Computed values

r²SCAN predicts that substitutional zirconium on the calcium site (Zr(Ca)) in alpha-CaF2 has a Bader charge of the Zr atom in charge state -2 of 0.62 e.
r2SCAN+rVV10 predicts that a top Zr atom (originally bonded to 6 O) carrying 1 SCH3 (the surface has 1 H on its O atoms) on bare monoclinic ZrO2(-111) (1.33 nm² cell) has a Bader net atomic charge (NAC) of Zr of 2.65 e, a total ligand charge from Bader analysis of -0.59 e, a Δz of the Zr atom (positive outward) of 0.04 Å, a shortest bond distance from the Zr atom to the surface of 2.10 Å and a number of remaining Zr–surface bonds of 6.